An In atom (bonded to 5 O; to 6 O without the defect; 2.41 Å from the defect) at an O vacancy holding one H (charge +1; as H on metal; the missing O was bonded to 3 In and 1 Zn; nearest metals In at 2.1 Å, In at 2.2 Å, Zn at 2.2 Å, In at 2.4 Å and Ga at 2.9 Å) in amorphous In-Ga-Zn-O (In:Ga:Zn = 3:1:1) was studied in LAK on r2SCAN geometries (remark: such values missed their lab check, which had only other elements; a learned potential made the glass), where its quadrupole coupling C_Q of ¹¹⁵In equals -220 MHz.
Within r2SCAN meta-GGA, an In atom (bonded to 6 O; 3.51 Å from the defect) at an O vacancy (charge +2; the missing O was bonded to 2 In and 1 Ga; nearest metals Ga at 2.2 Å, In at 2.5 Å, Ga at 2.5 Å, In at 2.9 Å and In at 3.5 Å) in amorphous In-Ga oxide (In:Ga = 1:2) (remark: such values missed their lab check, which had only other elements; a learned potential made the glass) is found to have a quadrupole coupling C_Q of ¹¹⁵In of -118 MHz and a field-gradient asymmetry η of 0.70.
Within LAK on r2SCAN geometries, an In atom (bonded to 6 O; 3.91 Å from the defect) at an O vacancy holding one H (charge -1; as H on metal; the missing O was bonded to 2 In and 2 Zn; nearest metals In at 1.7 Å, In at 2.0 Å, Zn at 2.3 Å, Zn at 2.9 Å and Ga at 3.6 Å) in amorphous In-Ga-Zn-O (In:Ga:Zn = 5:1:3) (remark: such values missed their lab check, which had only other elements; a learned potential made the glass; it may ionize in a larger cell; metals trap two of the electrons, and in HSE06 such forms are almost never as stable as charge +1) is found to have a quadrupole coupling C_Q of ¹¹⁵In of -206 MHz.
An In atom (bonded to 6 O; 3.07 Å from the defect) at an O vacancy holding two H (charge +2; as one H on metal and a hydroxyl; the missing O was bonded to 1 In and 2 Zn; nearest metals Zn at 1.9 Å, Zn at 2.0 Å, In at 2.1 Å, In at 3.3 Å and Ga at 3.4 Å) in amorphous In-Ga-Zn-O (In:Ga:Zn = 3:1:2) was studied in HSE06 on r2SCAN geometries (remark: such values missed their lab check, which had only other elements; a learned potential made the glass), where its quadrupole coupling C_Q of ¹¹⁵In equals -297 MHz.
Within r2SCAN meta-GGA, an In atom (bonded to 4 O; 3.17 Å from the defect) at an O vacancy holding two H (charge 0; as two H on metals; the missing O was bonded to 4 In; nearest metals In at 1.9 Å, In at 2.1 Å, In at 2.4 Å, In at 2.6 Å and In at 3.4 Å) in amorphous In-Zn-O with In:Zn = 2:1 (remark: such values missed their lab check, which had only other elements; a learned potential made the glass; the sign means little, as η is near 1) is found to have a quadrupole coupling C_Q of ¹¹⁵In of 262 MHz and a field-gradient asymmetry η of 0.96.
Within HSE06 on r2SCAN geometries, an In atom (bonded to 5 O; 3.53 Å from the defect) at an O vacancy holding one H (charge +1; as H on metal; the missing O was bonded to 5 Zn; nearest metals Zn at 1.9 Å, Zn at 2.0 Å, Zn at 2.1 Å, Zn at 2.4 Å and Zn at 2.5 Å) in amorphous In-Zn oxide (In:Zn = 1:2) (remark: such values missed their lab check, which had only other elements; a learned potential made the glass) is found to have a quadrupole coupling C_Q of ¹¹⁵In of -116 MHz.
An In atom (bonded to 6 O at 2.18 to 2.39 Å) in amorphous In-Ga-Zn-O (In:Ga:Zn = 1:2:1) (defect-free, quenched sample 8) was studied in HSE06 on r2SCAN geometries (remark: such values missed their lab check, which had only other elements; a learned potential made the glass; the sign means little, as η is near 1), where its quadrupole coupling C_Q of ¹¹⁵In equals -147 MHz.
Within r2SCAN meta-GGA, an In atom (with a share of the trapped electrons; neighbours O at 2.10, 2.25, 2.26 and 2.44 Å; nearest metal In at 3.04 Å; 1.68 Å from the defect) at an O vacancy (charge 0; the missing O was bonded to 4 In; nearest metals In at 1.7 Å, In at 2.3 Å, In at 2.6 Å, In at 2.7 Å and Ga at 2.9 Å) in amorphous In-Ga-O with In:Ga = 3:1 (remark: such values missed their lab check, which had only other elements; a learned potential made the glass; it may ionize in a larger cell; the sign means little, as η is near 1) is found to have a quadrupole coupling C_Q of ¹¹⁵In of 212 MHz and a field-gradient asymmetry η of 0.91.
An In atom (bonded to 5 O; 2.10 Å from the defect) at an O vacancy (charge +2; the missing O was bonded to 3 In; nearest metals In at 2.0 Å, In at 2.1 Å, In at 2.2 Å, In at 3.4 Å and In at 3.6 Å) in amorphous In2O3 was studied in r2SCAN meta-GGA (remark: such values missed their lab check, which had only other elements; a learned potential made the glass), where its quadrupole coupling C_Q of ¹¹⁵In equals -176 MHz and its field-gradient asymmetry η equals 0.74.
An In atom (bonded to 6 O; 3.92 Å from the defect) at an O vacancy with one H 3.7 Å away (charge -1; as H on metal; the missing O was bonded to 3 In; the metals nearest to the vacant site are In at 1.9 Å, In at 2.0 Å, In at 2.4 Å, In at 2.7 Å and Zn at 4.0 Å) in amorphous In-Zn-O with In:Zn = 5:1 was studied in HSE06 on r2SCAN geometries (remark: such values missed their lab check, which had only other elements; a learned potential made the glass; the structure isn't a minimum in HSE06; it may ionize in a larger cell; metals trap two of the electrons, and in HSE06 such forms are almost never as stable as charge +1), where its quadrupole coupling C_Q of ¹¹⁵In equals 147 MHz.
Within r2SCAN meta-GGA, an In atom (bonded to 4 O; to 5 O without the defect; 2.63 Å from the defect) at an O vacancy (charge +2; the missing O was bonded to 3 In and 1 Ga; nearest metals In at 2.3 Å, Ga at 2.4 Å, In at 2.6 Å, In at 2.8 Å and In at 3.8 Å) in amorphous In-Ga-O with In:Ga = 1:1 (remark: such values missed their lab check, which had only other elements; a learned potential made the glass) is found to have a quadrupole coupling C_Q of ¹¹⁵In of 259 MHz and a field-gradient asymmetry η of 0.28.
An In atom (bonded to 6 O; 3.53 Å from the defect) at interstitial H (charge -1; as H on metal; nearest metals Zn at 1.6 Å, In at 1.9 Å, Zn at 2.5 Å, Ga at 3.5 Å and Ga at 3.5 Å) in amorphous InGaZnO4 was studied in LAK on r2SCAN geometries (remark: such values missed their lab check, which had only other elements; a learned potential made the glass; usually not the lowest form at this charge), where its quadrupole coupling C_Q of ¹¹⁵In equals 225 MHz.
Within LAK on r2SCAN geometries, an In atom (bonded to 5 O; to 6 O without the defect; 2.30 Å from the defect) at an O vacancy (charge 0; the missing O was bonded to 2 In and 2 Zn; nearest metals In at 1.6 Å, Zn at 1.8 Å, In at 2.3 Å, Zn at 2.5 Å and Zn at 3.4 Å) in amorphous In-Ga-Zn oxide (In:Ga:Zn = 2:1:3) (remark: such values missed their lab check, which had only other elements; a learned potential made the glass; the sign means little, as η is near 1) is found to have a quadrupole coupling C_Q of ¹¹⁵In of 170 MHz.
An In atom (bonded to 6 O; to 5 O without the defect; 2.67 Å from the defect) at interstitial H (charge +1; as a hydroxyl; nearest metals Zn at 2.4 Å, In at 2.7 Å, In at 2.7 Å, In at 2.8 Å and Zn at 2.9 Å) in amorphous In-Ga-Zn-O (In:Ga:Zn = 2:1:2) was studied in HSE06 on r2SCAN geometries (remark: such values missed their lab check, which had only other elements; a learned potential made the glass), where its quadrupole coupling C_Q of ¹¹⁵In equals 209 MHz.
An In atom (bonded to 5 O; 3.41 Å from the defect) at interstitial H (charge -1; as a hydroxyl; nearest metals Zn at 2.4 Å, Ga at 2.5 Å, Zn at 2.6 Å, Ga at 2.6 Å and In at 3.1 Å) in amorphous In-Ga-Zn oxide (In:Ga:Zn = 1:4:1) was studied in r2SCAN meta-GGA (remark: such values missed their lab check, which had only other elements; a learned potential made the glass; metals trap two of the electrons, and in HSE06 such forms are almost never as stable as charge +1; includes a lasting rearrangement of the glass), where its quadrupole coupling C_Q of ¹¹⁵In equals -200 MHz and its field-gradient asymmetry η equals 0.63.
An In atom (neighbours O at 2.11, 2.17, 2.20 and 2.26 Å; H at 1.92 Å; nearest metal In at 3.16 Å; 1.92 Å from the defect) at interstitial H (charge -1; as H on metal; nearest metals In at 1.9 Å, In at 2.0 Å, Zn at 2.5 Å, In at 3.0 Å and In at 3.6 Å) in amorphous In-Ga-Zn-O (In:Ga:Zn = 10:1:1) was studied in HSE06 on r2SCAN geometries (remark: such values missed their lab check, which had only other elements; a learned potential made the glass; usually not the lowest form at this charge), where its quadrupole coupling C_Q of ¹¹⁵In equals 216 MHz and its field-gradient asymmetry η equals 0.08.